{"formula": "Hf2Zr4MnSn2", "sg": "Amm2", "xc": "PBEsol", "crystal density [g/cm³]": 9.098, "mean nearest-neighbour distance [Å]": 2.805, "a-axis length [Å]": 3.392, "lattice parameter b [Å]": 13.72, "c [Å]": 7.957, "average nearest-neighbor distance at the 6-coordinate Mn site [Å]": 2.578}
{"formula": "Cu₂MgSe₄Ti", "sg": "#82", "case": "on the lattice of MgCu2TiS4", "xc": "HSE06", "remark": "doubtful", "average electron effective mass [m_e]": 0.95}
{"formula": "CoPd₂", "sg": "#71", "case": "spins up-up-down-down", "xc": "LDA", "DOS near E_F (about ±0.4 eV) [states/eV per atom]": 1.284, "maximum spin magnetic moment on a single atom [μB]": 2.024}
{"formula": "PdAg2Cu3Sn6", "sg": "P3m1", "xc": "PET-OMat-S (machine-learned potential)", "G_VRH [GPa]": 16.76, "E_Hill [GPa]": 46.39, "single-crystal elastic constant C11 [GPa]": 84.14, "single-crystal elastic constant C12 [GPa]": 65.40, "single-crystal elastic constant C13 [GPa]": 51.76, "single-crystal elastic constant C33 [GPa]": 92.52}